formula & symmetry & system & theory & remark & result \\
\hline
beta-Si3N4 & P63/m & interstitial Ir, charge -2, spin 1/2, about C3h symmetry, nucleus: Si with 4 N at 1.78 to 1.86 Å and 1 Ir at 2.45 Å, 2.45 Å from the atom with the most spin, mean of 3 alike & HSE06 & this charge is never the stable one; the isotropic part lacks core polarization & isotropic ²⁹Si hyperfine coupling a -7.39 MHz; axial ²⁹Si hyperfine coupling b (A∥ = a + 2b) -4.75 MHz \\
interstitial H in the Al2O3/Ge(001) interface region & - & 0.5 Å into the amorphous Al2O3 from interface 2, the lower (001) face of Ge against Al2O3, bonded to 1 O at charge +1, bonded to 1 O at charge -1, Fermi level at the VBM of Ge, against H2 molecules & HSE06 & one site in one model; the H stays a proton, with its electrons on the stack's own atoms; not converged with the cell's size; not checked against measurements & formation energy (charge -1) 0.45 eV \\
θ-Al2O3 & C2/m, No. 12 & N interstitial migration, path: the lowest for long-range travel along one line, charge -3 & HSE06 & a rival form or path lies close; not checked against measurements & lowest principal value of the saddle's elastic dipole less the ground state's orientation average (positive if it expands the crystal) -16.5 eV; middle principal value of the saddle's elastic dipole less the ground state's orientation average (positive if it expands the crystal) -0.1 eV; highest principal value of the saddle's elastic dipole less the ground state's orientation average (positive if it expands the crystal) 3.6 eV \\
Ti(OH)3–OTi(OH)3 + H3O⁺(aq) (Ti–O acid hydrolysis, TiO2 cluster model) & - & explicit solvation by 4 extra waters, 1 molar etchant, hydrolytic mechanism & ωB97M-V/SMD//B3LYP-D4 & this method missed its lab check; the metal has fewer neighbors than in many solids, so may react far more easily than its film; the metal may hold too few waters; ωB97M-V's barriers on metals are below measured ones; forms with a further bridge, which can be much lower, were left out & gas-phase electronic part of the Gibbs energy barrier at 25 °C 80.8 kJ/mol; continuum solvation part of the Gibbs energy barrier at 25 °C -31.6 kJ/mol; zero-point part of the Gibbs energy barrier at 25 °C 0.3 kJ/mol; thermal enthalpy part of the Gibbs energy barrier at 25 °C -1.8 kJ/mol; entropic (-TΔS) part of the Gibbs energy barrier at 25 °C 3.4 kJ/mol \\
Ta2N & P-31m, No. 162 & Cd on the Ta site (Cd_Ta) & PBEsol on r2SCAN geometries & not checked against measurements & solution energy (against bulk Cd and bulk Ta) 3.34 eV \\
(10-10) surface of AlN with one OH group bonded to each outermost aluminum and one hydrogen atom to each outermost nitrogen & - & band of the Al-O stretch of OH bonded to Al (mixed with the bend of OH bonded to Al; motion of the slab's own bonds; 4 modes per cell) at the reacting site before the step O-H* + MoO2Cl2 → O-MoO2Cl* + HCl, computational cell 0.9 nm² in area & PBEsol & not checked against measurements & infrared intensity (per cell, field normal to the surface) 190 km/mol \\
amorphous Ti36Al54N10 & - & melt-quenched & r2SCAN on PBEsol geometries & a learned potential made the glass & density of states at the Fermi level 0.56 states/(eV atom) \\
rhombohedral Bi2Se3 & - & Ti interstitial defect (Ti_i), atoms exchanged with reservoirs of the pure elements & rev-vdW-DF2 with HSE06 band edges & a lower state may be missing; not checked against measurements & formation energy with Fermi level in mid gap -1.55 eV; most stable charge with Fermi level in mid gap 4 e \\
hydroxylated wurtzite ZnO(0001), with 5.6 bridging OH per nm² & - & band of the torsion of OH bonded to Zn (one mode per cell) at the reacting site after the step O-H* + HfCl4 → O-HfCl3* + HCl, 1.1 nm² cell & rev-vdW-DF2 & such values missed their lab check in r2SCAN+rVV10; the slab has an unscreened polarization field; the product may have lower forms; less sure, as it couples to atoms that were held & harmonic wavenumber 333 cm-1 \\
a single Ni adatom at a close-packed step of V(110) & - & - & transition-state theory on RPBE with PBEsol's prefactor & the same calculation in r2SCAN+rVV10 missed its lab check on barriers; the adatom is metastable, as it's lower once it enters or rearranges the surface & rate per path of descending the step by a hop (25 °C) 4.2e-07 s⁻¹; rate per path of descending the step by a hop (100 °C) 0.0025 s⁻¹; rate per path of descending the step by a hop (250 °C) 49 s⁻¹; rate per path of descending the step by a hop (400 °C) 12000 s⁻¹ \\
decomposition of surface-bound CN into carbon and N adatoms on Rh(100) & - & - & optB88-vdW//rev-vdW-DF2 & the same calculation in rev-vdW-DF2 missed its lab check & activation barrier from the adsorbed reactant 1.76 eV \\
amorphous Ga-Zn oxide (Ga:Zn = 1:1) & - & Ga atom (bonded to 4 O; 2.52 Å from the defect) at an O vacancy holding two H (charge +2; as one H on metal and a hydroxyl; the missing O was bonded to 2 Ga and 1 Zn; nearest metals Ga at 1.9 Å, Ga at 1.9 Å, Ga at 3.5 Å, Zn at 3.8 Å and Ga at 3.8 Å) & LAK on r2SCAN geometries & such values missed their lab check; a learned potential made the glass; includes a lasting rearrangement of the glass; the sign means little, as η is near 1 & quadrupole coupling C_Q of ⁷¹Ga -25.3 MHz \\
reaction AlH3(N(CH3)3)* → AlH3* + N(CH3)3* on Al/Co-terminated CoAl(110) precovered with 6.6 Cl per nm² & - & slab area 0.91 × 10⁻¹⁴ cm² per cell & RPBE//rev-vdW-DF2 & no saddle was found on the path & energy of the proposed path's top relative to the gas-phase reactant -0.90 eV \\
In2O3 in the amorphous state & - & O atom (neighbours In at 2.06 Å (which has 5 O), In at 2.12 Å (6 O), In at 2.35 Å (6 O)), melt-quench model no. 5, without defects, 1 eV smearing, energy calibration from the experimental ZnO peak position & LAK with a full core hole on r2SCAN geometries & such values missed their lab check; a learned potential made the glass & onset of the O K-edge absorption (where the cross-section reaches 0.25 Mb) 530.56 eV; centroid of the O K-edge absorption (over 528 to 548 eV) 538.39 eV; peak energy of the O K-edge absorption (1st of 3 peaks) 532.2 eV; peak energy of the O K-edge absorption (2nd of 3 peaks) 535.7 eV; peak energy of the O K-edge absorption (3rd of 3 peaks) 539.0 eV \\
diamond cubic Si & Fd-3m & Zn on Si's site next to interstitial C, net spin 0 μB at charge 0 and 1 μB at charge -1, in a metastable form at charge 0 & HISS & the same atoms are lower as another defect; such barriers missed their lab check, and real ones can be far lower & classical capture barrier from the configuration-coordinate curves (electron capture at charge 0) 1.84 eV; Marcus capture barrier (electron capture at charge 0) 1.64 eV; classical capture barrier from the configuration-coordinate curves (hole capture at charge -1) 1.87 eV; Marcus capture barrier (hole capture at charge -1) 0.96 eV \\
Ge(100)-(2×1)-H phase with all dimers doubly occupied as H–Ge–Ge–H & - & band of the N-C stretch of CH2 bonded to C and N (mixed with the N-C stretch of CH3 bonded to N; the higher in wavenumber of 2 such; one mode per cell) at the reacting site after the step Ge-H* + Hf(NEtMe)4 → Ge-NEtMe* + HfH(NEtMe)3, computational cell 1.3 nm² in area & PBEsol & not checked against measurements; the product may have lower forms & infrared intensity (per cell, field normal to the surface) 0.6 km/mol \\